Calculated properties

[hybrid DFT (HSE06)] aluminum nitride (AlN), vacancy on the N sublattice neighboring a Sc atom occupying an Al lattice site, charge 0, spin 1/2, about Cs symmetry, nucleus: Al with 3 N at 1.89 to 1.92 Å, 2.99 Å from the atom with the most spin, mean of 2 alike (remark: the sign means little, as η is near 1): ²⁷Al C_Q = -5.15 MHz, electric field gradient asymmetry parameter = 0.95
[PBEsol on HSE06 geometries] α-alumina [R-3c, rhombohedral], Cu interstitial defect neighboring a C atom occupying an O lattice site, charge 0, spin 1/2, about C1 symmetry, nucleus: Al with 5 O at 1.87 to 2.04 Å and 1 C at 1.97 Å, 3.55 Å from the atom with the most spin: ²⁷Al C_Q = -12.7 MHz, spin density integrated over the atom's Voronoi cell = 0.019 electrons